DFT results

## Cs2PtPo2 (Cmc2_1)
r²SCAN+rVV10 results
net spin moment: 0.00 μ_B/atom

## Cr2MnP (I-42m)
PBE results
net spin moment: 0.34 μ_B/atom

## ScNiRh2B (Pmma)
r2SCAN results
net spin moment: 0.00 μ_B/atom

## CsC6(N3) (Cmcm)
r²SCAN+rVV10 results
net spin moment: 0.00 μ_B/atom